Crystal; Functional; Shortest interfacial B–Rh bond, adsorbate B to surface Rh [Å]; B–B bond length in the adsorbate [Å]
B2 adsorbed on the Rh(111) surface; rev-vdW-DF2; 1.96; 1.70